| crystal | symmetry | method | result |
|---|---|---|---|
| Ce4SbTe3 | I4/mmm, no. 139 | r2SCAN+rVV10 | magnetisation 0.21 T; spin polarisation at Fermi level 50 % |
| SrCa | Pmma, no. 51 | r²SCAN | magnetisation 0.001 T; spin polarisation at Fermi level 22 % |
| Ra2CdReO6 | Fm-3m, no. 225 | r²SCAN | magnetisation 0.078 T |
| RaRu2Xe5F22 | Fmmm | r²SCAN | magnetisation 0.12 T |